Relaxed structures from a DFT study of these cases:
- MoO2Cl2 adsorbed on a full inhibitor layer of butanethiol (bound by BuSH → C4H9S* + ½ H2; 5.7 per nm²) on Ru(0001), with a quarter layer of O in hcp hollows (2×2)
- the reaction MoO2Cl2 → MoO2Cl* + Cl* at a full inhibitor layer of butanethiol (bound by BuSH → C4H9S* + ½ H2; 5.7 per nm²) on Ru(0001), with a quarter layer of O in hcp hollows (2×2)
- the reaction [C4H9S]* + MoO2Cl2 → Cl* + [C4H9S]MoO2Cl at a full inhibitor layer of butanethiol (bound by BuSH → C4H9S* + ½ H2; 5.7 per nm²) on Ru(0001), with a quarter layer of O in hcp hollows (2×2)
- MoO2Cl2 adsorbed on a full inhibitor layer of butanethiol (bound by BuSH → C4H9S* + ½ H2; 5.7 per nm²), less one molecule per cell, on Ru(0001), with a quarter layer of O in hcp hollows (2×2)
- the reaction [C4H9S]* + MoO2Cl2 → Cl* + [C4H9S]MoO2Cl at a full inhibitor layer of butanethiol (bound by BuSH → C4H9S* + ½ H2; 5.7 per nm²), less one molecule per cell, on Ru(0001), with a quarter layer of O in hcp hollows (2×2)

They can include metastable forms and reference structures, such as a clean host or a free molecule. Learned potentials proposed many of the starting structures, and made any amorphous part.

A slab (C40Cl2H90MoO9Ru112S10), relaxed in r2SCAN+rVV10 with the first 56 atoms held:
264
Lattice="14.2712 0 0 -7.1356 12.3592 0 0 0 30" pbc="T T F"
Ru 4.077 0.589 6
Ru 11.213 0.589 6
Ru -0.51 1.471 6
Ru 6.626 1.471 6
Ru 2.039 2.354 6
Ru 9.174 2.354 6
Ru 4.587 3.237 6
Ru 11.723 3.237 6
Ru 0 4.12 6
Ru 7.136 4.12 6
Ru 2.548 5.003 6
Ru 9.684 5.003 6
Ru -2.039 5.885 6
Ru 5.097 5.885 6
Ru 0.51 6.768 6
Ru 7.645 6.768 6
Ru -4.078 7.651 6
Ru 3.058 7.651 6
Ru -1.529 8.534 6
Ru 5.607 8.534 6
Ru 1.019 9.417 6
Ru 8.155 9.417 6
Ru -3.568 10.299 6
Ru 3.568 10.299 6
Ru -1.019 11.182 6
Ru 6.116 11.182 6
Ru -5.606 12.065 6
Ru 1.529 12.065 6
Ru 5.606 0.294 8.126
Ru 12.742 0.294 8.126
Ru 1.019 1.177 8.126
Ru 8.155 1.177 8.126
Ru 3.568 2.06 8.126
Ru 10.703 2.06 8.126
Ru -1.019 2.943 8.126
Ru 6.116 2.943 8.126
Ru 1.529 3.826 8.126
Ru 8.665 3.826 8.126
Ru 4.078 4.708 8.126
Ru 11.213 4.708 8.126
Ru -0.51 5.591 8.126
Ru 6.626 5.591 8.126
Ru 2.039 6.474 8.126
Ru 9.174 6.474 8.126
Ru -2.549 7.357 8.126
Ru 4.587 7.357 8.126
Ru 0 8.239 8.126
Ru 7.136 8.239 8.126
Ru -4.587 9.122 8.126
Ru 2.548 9.122 8.126
Ru -2.039 10.005 8.126
Ru 5.097 10.005 8.126
Ru 0.51 10.888 8.126
Ru 7.645 10.888 8.126
Ru -4.077 11.771 8.126
Ru 3.058 11.771 8.126
Ru 4.089 0.589 10.222
Ru 11.204 0.598 10.232
Ru 6.649 1.449 10.239
Ru 4.555 3.244 10.241
Ru 11.729 3.215 10.236
Ru 7.151 4.152 10.22
Ru 9.66 5.029 10.233
Ru -2.013 5.907 10.217
Ru 5.112 5.887 10.219
Ru 0.488 6.785 10.245
Ru -4.082 7.627 10.243
Ru 3.076 7.654 10.249
Ru -1.501 8.52 10.241
Ru -0.985 11.202 10.237
Ru -0.515 1.488 10.251
Ru 2.041 2.349 10.275
Ru 9.146 2.341 10.252
Ru -0.008 4.119 10.257
Ru 2.56 4.987 10.255
Ru 7.67 6.765 10.255
Ru 5.592 8.548 10.27
Ru 1.005 9.408 10.275
Ru 8.169 9.42 10.257
Ru -3.584 10.309 10.256
Ru 3.596 10.293 10.256
Ru 6.123 11.187 10.255
Ru -5.581 12.065 10.259
Ru 1.517 12.087 10.252
Ru 11.186 4.723 12.247
Ru 5.654 0.236 12.31
Ru 12.717 0.334 12.268
Ru 10.764 2.054 12.329
Ru -1.105 2.87 12.348
Ru 6.127 2.937 12.262
Ru 8.604 3.897 12.289
Ru 4.029 4.655 12.328
Ru 6.715 5.53 12.33
Ru -0.597 5.649 12.336
Ru 1.998 6.492 12.291
Ru -2.473 7.309 12.295
Ru 7.169 8.22 12.32
Ru 2.612 9.122 12.326
Ru -1.997 9.986 12.283
Ru 7.703 10.901 12.335
Ru 3.035 11.807 12.306
Ru 0.968 1.184 12.365
Ru 3.574 2.113 12.371
Ru 1.596 3.828 12.373
Ru 4.557 7.426 12.377
Ru -4.58 9.211 12.394
Ru 5.062 9.954 12.429
Ru 0.453 10.996 12.369
Ru -4.117 11.715 12.364
Ru 8.035 1.148 12.689
Ru 9.149 6.372 12.697
Ru -0.097 8.146 12.705
O -0.063 4.09 13.444
O 5.117 5.859 13.444
O 4.107 0.555 13.482
O 9.244 2.499 13.504
O -3.923 7.738 13.527
O 1.116 9.501 13.5
O 6.158 11.277 13.679
S 3.112 3.535 14.218
S 4.163 8.775 14.246
S -4.975 10.639 14.246
S 10.266 4.969 14.34
S 0.872 6.635 14.298
S 7.602 7.131 14.313
S 1.858 12.066 14.284
Cl 12.032 2.022 14.423
S 6.49 2.069 14.377
S -1.595 9.051 14.367
S 0.782 1.053 14.809
H -1.884 5.705 15.241
H 5.033 4.5 15.252
H 3.657 5.586 15.267
H 8.379 3.228 15.396
H 6.943 4.216 15.389
H 3.183 0.029 15.485
H 1.072 3.349 15.504
C 3.977 4.571 15.496
H 9.54 7.998 15.478
H -2.943 10.937 15.472
H -0.985 11.078 15.535
O 4.348 11.368 15.538
C 7.306 3.203 15.59
C -2.903 5.694 15.636
H 0.334 9.931 15.563
Mo 5.994 11.816 15.552
H 6.036 8.655 15.69
C -0.743 10.021 15.685
C -3.944 11.312 15.654
H 8.801 1.521 15.842
H 2.612 7.199 15.804
H 5.073 7.172 15.765
C 1.539 7.375 15.849
C 8.493 7.865 15.751
C 5.034 8.262 15.817
C 9.353 0.594 15.864
H 10.412 0.821 15.873
H -3.2 6.722 15.852
H 1.382 8.454 15.853
H 8.047 8.848 15.904
C 0.616 2.473 15.961
H -0.442 2.687 16.106
O 6.834 10.556 16.322
H 11.433 3.735 16.525
C 11.212 4.763 16.834
H 8.713 5.986 16.752
H 2.155 11.042 16.846
C 3.702 4.207 16.93
H 1.085 5.581 16.921
C 6.974 2.734 17.002
C 0.899 6.654 17.026
H -0.185 6.761 16.961
C 8.296 6.975 16.96
C -1.255 9.476 17.013
H -2.345 9.556 17.045
H 4.224 9.867 16.984
C -4.508 10.941 17.004
H -5.573 11.165 17.026
C 1.814 12.067 17.029
H 7.139 1.655 17.083
H 2.37 2.082 17.121
H 3.992 3.173 17.129
H 2.638 4.284 17.142
H 10.165 4.762 17.147
H 7.223 6.825 17.13
H -1.046 8.405 17.062
C 4.417 8.801 17.097
H 0.725 12.031 17.081
H 5.911 2.88 17.203
H -4.422 9.864 17.167
C 1.289 2.066 17.264
H 3.454 8.331 17.293
Cl 12.798 0.769 17.512
H 1.034 1.032 17.497
H 4.188 6.177 17.602
H 5.538 5.071 17.653
H -1.137 4.999 17.756
H 8.865 3.259 17.855
C 4.464 5.15 17.854
H 3.232 0.399 17.985
H 7.669 4.528 17.961
C -2.188 5.112 18.032
C 7.806 3.449 18.059
H -4.269 7.692 18.065
H 6.298 9.075 18.093
C 8.923 7.567 18.219
H 0.428 10.048 18.209
C -0.657 10.157 18.234
H -0.841 11.234 18.181
H -2.782 11.444 18.211
C -3.844 11.682 18.161
H 10.622 0.08 18.298
C 9.541 0.207 18.347
H 1.175 3.965 18.277
H -2.331 6.167 18.302
C 5.335 8.605 18.306
H 9.377 1.285 18.436
C 1.387 7.145 18.389
H 1.256 8.23 18.444
H 8.518 8.571 18.374
H -0.204 2.929 18.525
C 0.885 2.927 18.451
H 2.462 6.973 18.476
H 5.53 7.541 18.474
H 11.869 3.163 18.953
C 11.775 4.217 19.227
C 4.184 4.893 19.327
H 9.11 5.728 19.356
H 4.578 10.295 19.425
H -5.588 11.588 19.439
C 7.468 3.019 19.479
H -0.395 6.594 19.51
C 8.674 6.723 19.461
C -1.207 9.606 19.54
H 2.057 10.79 19.55
C -4.525 11.336 19.479
H 7.548 1.937 19.594
H 4.424 3.864 19.599
H 10.755 4.373 19.584
H 3.13 5.05 19.562
H 0.899 5.42 19.628
C 0.688 6.489 19.574
H 7.602 6.595 19.637
H -1.018 8.536 19.622
C 4.733 9.222 19.562
H -2.286 9.755 19.607
C 1.874 11.867 19.59
H 2.566 2.329 19.692
H 6.45 3.306 19.745
H -4.455 10.265 19.688
H 0.8 12.014 19.719
C 1.479 2.431 19.76
H 3.766 8.771 19.802
H 1.071 1.452 20.017
H 4.772 5.556 19.967
H -1.817 4.411 20.06
H 8.142 3.48 20.205
H -4.081 11.872 20.32
H 9.107 7.185 20.35
H 5.388 9.085 20.425
H -0.747 10.092 20.403
H 1.015 6.94 20.514
H 2.372 12.248 20.485
H 1.26 3.111 20.587

A slab (C36ClH81O7Ru112S9), relaxed in r2SCAN+rVV10 with the first 56 atoms held:
246
Lattice="14.2712 0 0 -7.1356 12.3592 0 0 0 30" pbc="T T F"
Ru 4.077 0.589 6
Ru 11.213 0.589 6
Ru -0.51 1.471 6
Ru 6.626 1.471 6
Ru 2.039 2.354 6
Ru 9.174 2.354 6
Ru 4.587 3.237 6
Ru 11.723 3.237 6
Ru 0 4.12 6
Ru 7.136 4.12 6
Ru 2.548 5.003 6
Ru 9.684 5.003 6
Ru -2.039 5.885 6
Ru 5.097 5.885 6
Ru 0.51 6.768 6
Ru 7.645 6.768 6
Ru -4.078 7.651 6
Ru 3.058 7.651 6
Ru -1.529 8.534 6
Ru 5.607 8.534 6
Ru 1.019 9.417 6
Ru 8.155 9.417 6
Ru -3.568 10.299 6
Ru 3.568 10.299 6
Ru -1.019 11.182 6
Ru 6.116 11.182 6
Ru -5.606 12.065 6
Ru 1.529 12.065 6
Ru 5.606 0.294 8.126
Ru 12.742 0.294 8.126
Ru 1.019 1.177 8.126
Ru 8.155 1.177 8.126
Ru 3.568 2.06 8.126
Ru 10.703 2.06 8.126
Ru -1.019 2.943 8.126
Ru 6.116 2.943 8.126
Ru 1.529 3.826 8.126
Ru 8.665 3.826 8.126
Ru 4.078 4.708 8.126
Ru 11.213 4.708 8.126
Ru -0.51 5.591 8.126
Ru 6.626 5.591 8.126
Ru 2.039 6.474 8.126
Ru 9.174 6.474 8.126
Ru -2.549 7.357 8.126
Ru 4.587 7.357 8.126
Ru 0 8.239 8.126
Ru 7.136 8.239 8.126
Ru -4.587 9.122 8.126
Ru 2.548 9.122 8.126
Ru -2.039 10.005 8.126
Ru 5.097 10.005 8.126
Ru 0.51 10.888 8.126
Ru 7.645 10.888 8.126
Ru -4.077 11.771 8.126
Ru 3.058 11.771 8.126
Ru 4.087 0.583 10.23
Ru 11.227 0.605 10.247
Ru 6.651 1.448 10.241
Ru 4.561 3.25 10.246
Ru 11.741 3.222 10.239
Ru -0.005 4.131 10.246
Ru 7.157 4.144 10.226
Ru 9.666 5.034 10.239
Ru -2.018 5.914 10.225
Ru 5.11 5.882 10.229
Ru -4.089 7.633 10.231
Ru -1.498 8.515 10.233
Ru 8.144 9.434 10.246
Ru -3.584 10.319 10.224
Ru -0.993 11.206 10.218
Ru 6.114 11.189 10.237
Ru 1.518 12.099 10.248
Ru -0.521 1.479 10.267
Ru 9.162 2.337 10.267
Ru 2.042 2.365 10.272
Ru 2.562 4.987 10.28
Ru 7.669 6.75 10.257
Ru 0.492 6.787 10.26
Ru 3.076 7.648 10.259
Ru 5.587 8.542 10.279
Ru 1.008 9.404 10.254
Ru 3.592 10.293 10.254
Ru -5.593 12.027 10.278
Ru -2.025 9.975 12.249
Ru 5.67 0.223 12.319
Ru 12.725 0.36 12.348
Ru 1.033 1.159 12.282
Ru 3.572 2.096 12.342
Ru 10.784 2.072 12.328
Ru -1.066 2.899 12.346
Ru 6.142 2.908 12.272
Ru 8.606 3.906 12.31
Ru 11.182 4.734 12.264
Ru 6.699 5.517 12.335
Ru -0.593 5.668 12.341
Ru 1.989 6.51 12.328
Ru -2.481 7.32 12.312
Ru 7.176 8.192 12.323
Ru -4.579 9.149 12.271
Ru 2.596 9.145 12.312
Ru 0.446 10.986 12.314
Ru 3.018 11.81 12.302
Ru 1.6 3.822 12.402
Ru 4.039 4.637 12.375
Ru 4.569 7.413 12.407
Ru 5.042 9.959 12.386
Ru 7.727 10.856 12.417
Ru -4.118 11.682 12.399
Ru -0.111 8.177 12.737
Ru 8.06 1.106 12.759
Ru 9.123 6.386 12.755
O 4.124 0.557 13.492
O 9.281 2.506 13.517
O -0.051 4.144 13.472
O 5.132 5.83 13.5
O 1.1 9.575 13.507
O 6.091 11.203 13.51
O -3.942 7.802 13.55
S 4.184 8.825 14.231
S 3.022 3.558 14.257
Cl 12.428 1.837 14.396
S 6.507 2.039 14.391
S 10.273 4.987 14.367
S 0.895 6.761 14.384
S 7.593 7.207 14.395
S -1.644 9.151 14.37
S -5.244 11.113 14.351
S 2.031 12.064 14.387
H 0.945 1.041 14.48
H -0.837 11.37 14.935
C 1.475 0.344 15.167
H 7.006 4.258 15.176
H 3.309 5.744 15.217
H -1.913 5.897 15.199
H 2.432 0.812 15.419
H -4.736 8.284 15.387
H 1.54 8.865 15.418
H 6.142 9.591 15.371
H 9.806 1.76 15.52
C -0.994 10.449 15.499
H 8.314 3.16 15.595
C 7.228 3.263 15.573
C 3.492 4.742 15.605
C -2.919 5.808 15.615
H 4.571 4.622 15.728
C 8.509 8.117 15.713
C 5.257 9.056 15.714
C 9.852 0.7 15.769
H -3.291 6.812 15.824
C 1.471 7.836 15.774
H 8.035 9.095 15.797
H 10.904 0.424 15.854
H -0.034 10.139 15.912
H 2.481 7.495 16.01
H 5.532 8.045 16.027
H -3.03 10.799 16.074
H 6.75 12.127 16.06
C 0.608 0.095 16.387
H 11.589 3.877 16.531
H 4.408 10.856 16.506
C -2.064 10.634 16.566
H 0.121 2.17 16.695
H 1.643 4.529 16.666
H -0.485 7.902 16.665
H 5.509 2.962 16.847
C 11.314 4.895 16.836
C 4.527 9.81 16.808
H 5.503 0.345 16.876
H 8.016 0.441 16.851
C 6.598 3.057 16.944
C 2.717 4.431 16.866
H 8.796 6.339 16.88
H 3.518 9.408 16.938
C 9.091 0.352 17.035
C 8.436 7.362 17.023
C 0.546 7.681 16.966
H -6.094 11.625 16.964
H 2.885 3.385 17.149
H -2.171 9.711 17.149
H 10.283 4.829 17.206
C 0.496 1.323 17.282
H 0.547 6.638 17.295
H 7.393 7.275 17.349
H 2.132 11.658 17.288
H 6.941 2.112 17.374
H 6.477 5.123 17.513
C -1.772 11.809 17.49
H 1.498 1.604 17.624
H -1.003 5.274 17.623
H 2.96 6.383 17.747
H -3.972 8.105 17.795
H 0.991 9.618 17.806
C 6.918 4.198 17.903
H 8 4.371 17.918
H 9.249 2.278 17.984
C -2.04 5.339 17.967
C 3.117 5.336 18.027
H 6.279 10.155 18.017
H -0.826 11.638 18.018
H -3.839 12.225 17.981
H 12.838 0.886 18.15
C 9.252 8.05 18.113
C 0.943 8.575 18.139
C 5.276 9.73 18.136
C 9.492 1.233 18.213
H 4.19 5.232 18.214
H -2.22 6.394 18.205
H 8.915 9.088 18.22
H 10.58 1.203 18.338
H 5.417 8.675 18.401
C -0.407 1.069 18.478
H 1.957 8.315 18.465
C -2.891 12.041 18.496
H -0.078 0.188 19.038
H 12.197 3.426 18.977
H -1.031 8.745 19.018
H 4.391 11.502 19.019
H 4.45 0.541 19.138
H 1.259 5.134 19.126
H -3.032 11.168 19.139
H -0.418 1.915 19.166
C -2.226 4.482 19.211
H 5.359 3.686 19.324
C 6.426 3.925 19.317
C 2.334 5.019 19.294
H 9.472 6.286 19.35
C -0.019 8.455 19.313
C 4.532 10.446 19.256
H 7.723 0.837 19.404
C 9.148 7.326 19.448
H 3.542 10.006 19.405
C 8.811 0.804 19.505
H 2.506 3.987 19.611
H 11.034 4.584 19.613
H -0.065 7.425 19.677
H 6.954 3.076 19.755
H 8.116 7.316 19.807
H 1.947 12.136 19.763
H -1.524 4.756 20.003
H 6.58 4.787 19.971
H 2.616 5.675 20.12
H 0.281 9.093 20.146
H 9.766 7.796 20.216
H 5.073 10.386 20.202
H 9.089 1.445 20.344

A slab (C36Cl2H81MoO9Ru112S9), relaxed in r2SCAN+rVV10 with the first 56 atoms held:
250
Lattice="14.2712 0 0 -7.1356 12.3592 0 0 0 30" pbc="T T F"
Ru 4.077 0.589 6
Ru 11.213 0.589 6
Ru -0.51 1.471 6
Ru 6.626 1.471 6
Ru 2.039 2.354 6
Ru 9.174 2.354 6
Ru 4.587 3.237 6
Ru 11.723 3.237 6
Ru 0 4.12 6
Ru 7.136 4.12 6
Ru 2.548 5.003 6
Ru 9.684 5.003 6
Ru -2.039 5.885 6
Ru 5.097 5.885 6
Ru 0.51 6.768 6
Ru 7.645 6.768 6
Ru -4.078 7.651 6
Ru 3.058 7.651 6
Ru -1.529 8.534 6
Ru 5.607 8.534 6
Ru 1.019 9.417 6
Ru 8.155 9.417 6
Ru -3.568 10.299 6
Ru 3.568 10.299 6
Ru -1.019 11.182 6
Ru 6.116 11.182 6
Ru -5.606 12.065 6
Ru 1.529 12.065 6
Ru 5.606 0.294 8.126
Ru 12.742 0.294 8.126
Ru 1.019 1.177 8.126
Ru 8.155 1.177 8.126
Ru 3.568 2.06 8.126
Ru 10.703 2.06 8.126
Ru -1.019 2.943 8.126
Ru 6.116 2.943 8.126
Ru 1.529 3.826 8.126
Ru 8.665 3.826 8.126
Ru 4.078 4.708 8.126
Ru 11.213 4.708 8.126
Ru -0.51 5.591 8.126
Ru 6.626 5.591 8.126
Ru 2.039 6.474 8.126
Ru 9.174 6.474 8.126
Ru -2.549 7.357 8.126
Ru 4.587 7.357 8.126
Ru 0 8.239 8.126
Ru 7.136 8.239 8.126
Ru -4.587 9.122 8.126
Ru 2.548 9.122 8.126
Ru -2.039 10.005 8.126
Ru 5.097 10.005 8.126
Ru 0.51 10.888 8.126
Ru 7.645 10.888 8.126
Ru -4.077 11.771 8.126
Ru 3.058 11.771 8.126
Ru 4.093 0.582 10.238
Ru 11.219 0.604 10.234
Ru 6.649 1.448 10.25
Ru 9.166 2.334 10.234
Ru 11.738 3.224 10.229
Ru -0.014 4.125 10.237
Ru 7.146 4.142 10.233
Ru -2.024 5.915 10.235
Ru 5.11 5.877 10.22
Ru 0.498 6.796 10.245
Ru -4.088 7.642 10.234
Ru 3.082 7.65 10.245
Ru -1.5 8.524 10.233
Ru 1.013 9.401 10.244
Ru -3.588 10.324 10.239
Ru 3.59 10.288 10.241
Ru -0.991 11.21 10.228
Ru 6.11 11.187 10.238
Ru -0.53 1.49 10.264
Ru 2.048 2.354 10.275
Ru 4.565 3.245 10.263
Ru 2.571 4.99 10.263
Ru 9.665 5.038 10.255
Ru 7.656 6.747 10.257
Ru 5.572 8.539 10.286
Ru 8.134 9.434 10.258
Ru -5.59 12.043 10.287
Ru 1.513 12.099 10.252
Ru 5.702 0.218 12.343
Ru 12.68 0.331 12.347
Ru 0.988 1.19 12.329
Ru 10.784 2.058 12.3
Ru 6.159 2.906 12.293
Ru 8.64 3.86 12.297
Ru 11.212 4.71 12.287
Ru 6.73 5.542 12.331
Ru -0.593 5.696 12.314
Ru 2.006 6.507 12.304
Ru -2.483 7.326 12.311
Ru 7.155 8.193 12.28
Ru 2.605 9.127 12.287
Ru -4.606 9.17 12.285
Ru -2.007 9.99 12.269
Ru 0.469 10.952 12.327
Ru 3.025 11.786 12.289
Ru 3.574 2.091 12.384
Ru -1.097 2.862 12.411
Ru 1.591 3.842 12.36
Ru 4.052 4.65 12.38
Ru 4.568 7.401 12.426
Ru 5.03 9.922 12.419
Ru 7.727 10.87 12.413
Ru -4.113 11.688 12.406
Ru 9.128 6.352 12.511
Ru -0.064 8.18 12.725
Ru 8.101 1.091 12.779
O -0.073 4.206 13.425
O 4.143 0.542 13.502
O 9.345 2.483 13.547
O 5.196 5.827 13.527
O -4.087 7.737 13.462
O 6.079 11.171 13.5
O 1.179 9.548 13.551
S -0.374 1.53 14.23
S 3.042 3.531 14.189
S 10.135 5.087 14.34
S 0.937 6.723 14.342
S -1.622 9.051 14.338
S -5.134 10.761 14.314
S 6.559 2.061 14.418
S 4.655 8.69 14.395
S 2.098 12.081 14.394
H 7.009 9.1 14.713
H 6.616 7.35 14.812
H 11.022 1.236 15.009
H -2.515 6.751 15.077
C 6.318 8.357 15.131
H 1.995 0.644 15.229
H 0.105 10.526 15.224
H 8.47 3.258 15.311
H 0.391 3.535 15.325
H 7.027 4.257 15.253
C 7.405 3.267 15.533
H -2.127 11.679 15.473
C 10.258 0.695 15.567
H 4.778 4.308 15.62
H 3.409 5.427 15.593
C -3.268 6.139 15.571
C -0.771 10.026 15.636
C -0.064 2.615 15.692
C 3.692 4.378 15.699
H 1.474 8.705 15.651
C -5.117 12.009 15.678
H 12.201 3.362 15.804
H 2.716 7.47 15.754
C 1.638 7.636 15.78
H 9.599 7.739 15.755
H 4.252 11.278 16.014
H 9.607 1.422 16.061
H -4.14 11.865 16.139
H -2.75 5.404 16.193
H 0.657 2.061 16.295
C -1.733 11.016 16.252
H 7.09 12.128 16.282
C 10.064 6.991 16.404
H -0.452 9.298 16.387
C -1.338 2.881 16.464
C 6.32 8.445 16.648
C 3.73 12.074 16.561
H -2.58 10.482 16.699
C -6.23 11.757 16.68
H 6.871 0.096 16.815
H 12.493 1.932 16.779
H 9.258 6.371 16.817
H 7.909 10.68 16.816
H 3.408 2.662 16.945
H 5.777 6.385 16.906
C 7.14 2.952 16.992
C 3.151 3.727 16.953
H 2.058 3.783 16.959
H -0.091 7.134 16.968
C 1.003 7.053 17.031
H 7.365 8.37 16.972
H 5.967 9.434 16.964
H 1.999 10.87 17.016
H 11.638 0.247 17.129
H 1.219 5.978 17.067
H 4.445 7.501 17.112
H -2.585 8.206 17.121
H 7.561 1.973 17.241
H 6.064 2.875 17.181
C 5.508 7.358 17.336
C -1.021 11.843 17.314
H 4.597 1.013 17.419
H -0.746 4.737 17.384
C -3.457 7.69 17.536
H -4.716 9.444 17.579
C 2.738 11.477 17.551
C -1.083 3.743 17.698
H 8.824 4.086 17.691
H 7.321 4.983 17.687
H 1.532 1.066 17.917
C 7.754 4.001 17.913
C 1.22 0.021 18.04
H 11.114 4.288 18.034
H -0.478 11.177 17.992
H 2.175 12.287 18.031
C 5.15 0.358 18.097
H 3.951 9.79 18.148
C 3.688 4.382 18.22
H 4.782 4.422 18.179
H -3.062 6.946 18.238
H -0.259 3.307 18.277
H 3.349 5.423 18.256
C 1.487 7.707 18.319
H 2.582 7.74 18.325
C -4.332 8.692 18.275
H 1.148 8.748 18.345
H -5.053 11.863 18.473
H 13.46 0.515 18.62
C 11.955 3.858 18.584
C 3.437 10.638 18.61
H -2.716 12.109 18.638
H 9.078 8.202 18.738
H 5.666 0.985 18.826
C 5.73 7.351 18.842
H 11.64 2.874 18.944
C -7.095 12.303 18.999
H 6.776 7.135 19.078
H -3.781 9.212 19.058
H 4.185 11.229 19.145
H 6.848 11.268 19.126
H 5.116 6.6 19.343
H 5.489 8.323 19.279
H 2.734 10.243 19.345
C 7.554 3.67 19.386
H 3.634 2.618 19.48
H 2.153 3.576 19.524
C 3.244 3.639 19.473
H -2.129 4.49 19.453
C 0.987 6.964 19.549
O -1.243 9.276 19.471
H 8.004 2.704 19.633
H 6.492 3.609 19.637
H 1.353 5.933 19.556
H -0.104 6.936 19.568
H 0.299 0.336 19.983
H 8.007 4.424 20.031
H 3.589 4.138 20.38
H 1.322 7.443 20.471
Mo -1.312 10.196 20.891
Cl 0.35 11.751 20.868
O -2.823 10.939 21.011
Cl -0.962 8.867 22.695
